Computed values

| Crystal | Functional | Remark | Thermochemical threshold at 0 K [eV] |
|---|---|---|---|
| the gas-phase ion-pair formation e⁻ + GaHEt → GaEt⁺ + H⁻ + e⁻ | ωB97M-V//ωB97X-D3(BJ) | not checked against measurements | 8.23 |
| gas-phase dissociative electron attachment e⁻ + InMeCl2 → InMeCl + Cl⁻ | CCSD(T)//ωB97X-D3(BJ) | not checked against measurements | 0.42 |